Calculated properties

Formula  Space group  Functional  RI at 589 nm (vibration direction 32° from b)  Refractive index for 589 nm light polarised at an angle of 49° to the a-axis  Index of refraction at 589 nm for light polarized 38° from the c-axis
C15H18ClNO2  P-1  r2SCAN+rVV10 shifted to the HSE06 gap  1.56  1.79  1.89